Compound	System	Theory	Remark	Result
O-covered Mo(110) (2×1, 0.5 ML, threefold hollows)	band of the in-plane vibration of H bonded to three Mo (the lower in wavenumber of 2 such; 2 modes per cell) at the reacting site after the step H2 → H* + H* (H2 dissociates at a bond to H), computational cell 1.1 nm² in area	r2SCAN+rVV10	such values missed their lab check in r2SCAN+rVV10; the product may have lower forms	mean harmonic wavenumber weighted by IR intensity 687 1/cm; harmonic vibrational frequency upon H-to-D isotopic substitution 486 1/cm
the reaction SiH3N(CH3)2* → SiH2N(CH3)2* + H* on Si-terminated MnP-type RhSi(011) (axes b < a < c) precovered with 3.8 PF3 per nm²	1.58 nm² cell	RPBE//rev-vdW-DF2	the layer rearranges into a higher form than its reference, and a lower one may exist	TS energy vs. gas-phase reactant 1.02 eV; coverage-induced shift of the transition-state energy from its clean-surface value, both relative to the gas phase 1.57 eV